1. amorphous Al2O3 with 7.2 OH per nm², reaction [C6H5N]H* + InMe3 → [C6H5N]InMe2* + CH4 (InMe3 = trimethylindium) at a full inhibitor layer of aniline (bound by aniline + OH* → C6H6N* + H2O; 4.5 per nm²), less one molecule per cell,, 1.11 nm² cell: r2SCAN+rVV10 (remark: one patch of a glass that a learned potential made; the slab has a lower form) reacting H-C distance at the transition state 1.45 Å, reacting In-N distance at the transition state 2.35 Å, reacting N-H distance at the transition state 1.28 Å, reacting In-C distance at the transition state 2.41 Å
2. a-HfO2 with a surface OH coverage of 6.7 per nm², reaction O-H* + InMe3 → O-InMe2* + CH4 (InMe3 = trimethylindium) at a full inhibitor layer of (dimethylamino)trimethylsilane (bound by SiMe3(NMe2) + H* → SiC3H9* + C2H7N; 2.5 per nm²), less one molecule per cell,, 1.19 nm² surface unit cell: r2SCAN+rVV10 (remark: one patch of a glass that a learned potential made) reacting H-C distance at the transition state 1.36 Å, reacting In-O distance at the transition state 2.17 Å, reacting O-H distance at the transition state 1.29 Å, reacting In-C distance at the transition state 2.47 Å
3. a-SiO2 with a surface OH coverage of 4.1 per nm², reaction [C6H5O3P]H* + Ru(EtCp)2 → [C6H5O3P]Ru(EtCp)* + EtCpH (Ru(EtCp)2 = bis(ethylcyclopentadienyl)ruthenium) at a full inhibitor layer of phenylphosphonic acid (bound by PhPO3H2 + OH* → PC6H6O3* + H2O; 3.4 per nm²), less one molecule per cell,, 1.45 nm² surface unit cell: r2SCAN+rVV10 (remark: an unconfirmed saddle; one patch of a glass that a learned potential made; the slab has a lower form) reacting H-C distance at the transition state 1.44 Å, reacting Ru-O distance at the transition state 2.18 Å, reacting O-H distance at the transition state 1.19 Å, reacting Ru-C distance at the transition state (shortest of 5) 2.14 Å, reacting Ru-C distance at the transition state (longest of 5) 3.09 Å